Simulation summary

A free-standing 2D crystal of BiSbSeTe2 (-3% equibiaxial in-plane strain) was studied in DFT-PBE, where its hole mass (harmonic mean over directions) equals 0.276 m_e, its energy relative to the unstrained cell equals 14.71 meV/atom and its mean in-plane stress, positive in tension equals -2.598 N/m.
Within DFT-PBEsol, ordered Cd0.5Zn0.5S (R3m) is found to have a calculated smallest direct gap of 1.254 eV.
Within GW (G0W0@PBE), ordered Ge0.75Si0.25O2 (C2/m) (uniaxially strained by -1.6% along [100]) is found to have a calculated smallest direct gap of 4.656 eV.
Within HSE06@PBE, BaAl2ZrO6 (P4/mmm) (P = 10 GPa) is found to have a calculated band gap of 3.64 eV.
FeRh2Ni (P-6m2) was studied in DFT-PBEsol (remark: doubtful), where its energy of formation equals 0.09 eV per atom.
Within PET-OMat-S+D3(BJ) (machine-learned potential), In2Ga2AsSb3 (Cm) is found to have an energy of formation of -0.09 eV per atom.
Within SevenNet-l3i5+D3(BJ) (machine-learned potential), 2H-SnS2 is found to have a volume of 22.6 Å³ per atom.
Within DFT-r2SCAN, HfNbN2 (Cm) is found to have a shortest distance from N to its first shell of neighbours of 2.178 Å and a longest distance from N to its first shell of neighbours of 2.407 Å.
Within PBE+D3(BJ), ordered SnS1.25Se0.75 (P3m1) ((0001)-plane biaxial strain: +3%) is found to have a volume of 24.4 Å³ per atom.
Within MACE-MPA-0+D3(BJ) (machine-learned potential), ZnSnO2 (P4mm) is found to have an elastic constant C11 of 101.2 GPa, an elastic constant C12 of 63.90 GPa, an elastic constant C13 of 6.48 GPa, an elastic constant C33 of 17.65 GPa and an elastic constant C44 of -1.99 GPa.
Within optB88-vdW, InCu3O2 (Pmma) is found to have a density of states within about 0.4 eV of the Fermi level of 0.138 states/eV per atom.
Within DFT-PBE, NaMgBO3 (C2/c) (-1% uniaxial strain along [100]) is found to have a longest distance from Mg to its first shell of neighbours of 2.138 Å and a mean transverse strain of 0.149 %.
Within WC, TaNbS5 (Pm) (remark: doubtful: it includes the strain energy of another functional's geometry) is found to have an energy of formation of -0.66 eV per atom.
Within DFT-PBEsol, Mn2ZnAl (P4/mmm) is found to have a lattice constant a of 2.706 Å, a lattice constant c of 6.973 Å, a density of 6.575 g/cm³, a mean distance to the nearest neighbour of 2.588 Å, a shortest distance from Mn to its first shell of neighbours of 2.588 Å and a longest distance from Mn to its first shell of neighbours of 2.706 Å.
TaTiO4 (P-421m) (on the lattice of TaNbO4) was studied in DFT-PBEsol, where its largest spin moment on one atom equals 0.220 μB.
Measurements on TaC (Fm-3m) find a shear modulus of 220 GPa (B1, 300 K), a Young's modulus of 560 GPa, a C11 of 595 GPa (B1, single crystal, ultrasonics) and a C12 of 150 GPa (B1, single crystal, neutron data). Within DFT-PBEsol, rock-salt TaC (Fm-3m) is found to have a density of states within about 0.2 eV of the Fermi level of 0.313 states/eV per atom, a mean Fermi velocity of 9.596 10⁵ m/s, a shear modulus (Hill average) of 230.8 GPa, a Young's modulus (Hill average) of 566.6 GPa, an elastic constant C11 of 777.2 GPa and an elastic constant C12 of 131.5 GPa.